First-principles data

Compound	Symmetry	System	Method	Computed E_gap [eV]
MgAl2Si2	P-3m1	-	r²SCAN-L	0.0
KRb3Sr4Bi4	I4mm	+2.4% biaxial strain in the (001) plane	MN15	1.8
GaAlB2As4	Amm2	-	HISS+SOC	1.5
ZnCdSn3O8	Cm	-	HSE06	3.0
KIF6	R-3	-	HSE06	4.9
Fr4Au4Se3S	Imm2	at 4.5 GPa	TASK	2.8
RuNO2F6	Cmmm	P = 1.5 GPa	r²SCANh	3.1
MgHgGe2As4	I-4	+2.4% uniaxial strain along [001], other dimensions held	HSE06	0.5